{"compound": "MgAu14Ga", "space_group": "P4/mmm", "system": "(101)-oriented surface", "method": "RPBE", "remark": "on the MgAu7 side of (101), next to Au and Mg", "activation barrier E_a for O2(ads) dissociation calculated with the RPBE functional [eV]": 0.50, "final-state energy E_FS for O2 dissociation (adjacent fragments, RPBE) [eV]": -1.68, "RPBE energy of the O2 dissociation transition state relative to the gas-phase molecule and clean surface [eV]": 0.15}
{"compound": "Sc2Hf8Sn2N9", "space_group": "R-3m", "system": "(0001)-oriented surface", "method": "RPBE", "remark": "on (0001), next to Sn", "activation barrier E_a for O2(ads) dissociation calculated with the RPBE functional [eV]": 0.35, "final-state energy E_FS for O2 dissociation (adjacent fragments, RPBE) [eV]": -2.72}
{"compound": "CsRbAg2PdTe3", "space_group": "Pbcm", "system": "(100) surface", "method": "RPBE", "remark": "on (100), next to Rb and Te", "activation barrier E_a for O2(ads) dissociation calculated with the RPBE functional [eV]": 0.88, "RPBE energy barrier for dissociative chemisorption of O2(g) [eV]": 0.41, "final-state energy E_FS for O2 dissociation (adjacent fragments, RPBE) [eV]": -2.12, "RPBE energy of the O2 dissociation transition state relative to the gas-phase molecule and clean surface [eV]": 0.41}